Computed values

Q: What does AM05 give for Mg2Rh5CoB2 (magnesium rhodium cobalt boride) (P4/mbm, No. 127)?
A: The density of electronic states g(E) within roughly 0.4 eV on either side of the Fermi level is 0.599 states/eV per atom, the electron spin polarization in an energy window around E_F is -35.69 % and the largest local magnetic moment (spin contribution) is 1.985 μB.

Task: estimate the PET-MAD-S 1.6 (machine-learned potential) result for the (11-20) face of Hf2GeN (P6_3/mmc, No. 194) (6.4 Å thin film).
Answer: surface energy σ 1.97 J/m2

Task: estimate the GAM result for the (010) face of Cs2NiPo2 (Immm, No. 71) (12.6 Å thin film) (remark: doubtful: it includes the strain energy of another functional's geometry).
Answer: surface energy σ 0.29 J/m2

Task: estimate the MS0 result for a freestanding sheet of HfMo2O8 (hafnium molybdate) (P-3m1, No. 164) (number of layers: 2).
Answer: calculated energy band gap 3.68 eV

Q: What does HSE give for Cl substituting for Se in BeAg2GeSe4 (I-4) (1 in 16)?
A: The lattice constant a is 5.930 Å, the lattice parameter c is 10.65 Å, the average distance from the dopant site to its 4 nearest neighbors is 2.691 Å and the atomic volume change ΔΩ/Ω_0 is 1.267 %.

Task: estimate the HSE result for the (11-20) face of YHfP2 (yttrium hafnium phosphide) (R-3m, No. 166) (7.6 Å thin film).
Answer: density of electronic states g(E) within roughly 0.2 eV on either side of the Fermi level 0.326 states/eV per atom

Q: What does r²SCAN give for In substituting for Ag (next to 5 Ag and 5 Sc) in Sc2AuAg3 (P4mm) (1 in 12)?
A: The lattice constant a is 3.551 Å, the lattice parameter c is 8.901 Å, the average distance from the dopant site to its 10 nearest neighbors is 2.975 Å and the atomic volume change ΔΩ/Ω_0 is 1.238 %.

Task: estimate the WC result for Rh2PtIn intermetallic (I4/mmm, No. 139).
Answer: density of electronic states g(E) within roughly 0.4 eV on either side of the Fermi level 1.103 states/eV per atom